DFT results

PBEsol gives Ga on the Ni site in CoNiAl2 (#12) (+0.5% biaxial strain in the (001) plane, 1/8 doping) a length of lattice vector a of 5.731 angstrom, a unit-cell parameter b of 11.54 angstrom, a lattice constant c of 2.835 angstrom, a mean dopant-site bond length (CN = 14) of 2.685 angstrom and a relative change in mean atomic volume of 1.395 %.
PBEsol gives Pb on the Ti site (6-fold site) in epsilon-titanium(II) oxide (5.56% Pb doping) a length of lattice vector a of 4.998 angstrom, a lattice constant c of 2.927 angstrom, a mean dopant-site bond length (CN = 6) of 2.370 angstrom and a relative change in mean atomic volume of 4.875 %.
PBE predicts that rock-salt InAs (Fm-3m) has a length of lattice vector a of 5.752 angstrom, a density of 6.621 g/cc, an average nearest-neighbor distance of 2.876 angstrom and a min. internuclear distance of 2.876 angstrom. When InAs (F-43m) is measured, the density is 5.68 g/cm³ (300 K).
PBE gives Li3Ag3Sn2 (#25) a length of lattice vector a of 4.716 angstrom, a unit-cell parameter b of 6.090 angstrom, a lattice constant c of 5.132 angstrom, a density of 6.555 g/cc, an average nearest-neighbor distance of 2.909 angstrom and a mean interatomic distance between lithium and its 12 nearest neighbouring atoms of 2.964 angstrom.